Compound, Symmetry, System, Theory, Bader charge of the Ar atom (defect charge 0) [e], Bader charge of the Ar atom (defect charge -2) [e]
HfSiO4, I41/amd, interstitial Ar, DFT (r2SCAN), -0.05, -0.05